Calculated properties

formula, system, theory, remark, ν̃_harm [cm^-1], "harmonic freq. (deuterated, H → D) [cm^-1]"
amorphous SiO2 surface model (OH coverage = 4.1 nm⁻²), "band of the O-H stretch of hydrogen-bonded OH bonded to Si (the lower in wavenumber of 2 such; one mode per cell) at the reacting site before the step O-H* + O-MoCl4* → (O)2MoCl3* + HCl (earlier: MoCl5 binds at O-H and loses Cl as HCl), 1.5 nm² cell", r²SCAN+rVV10, "such values missed their lab check in r2SCAN+rVV10; one small patch, and a learned potential made the glass", 3585, 2611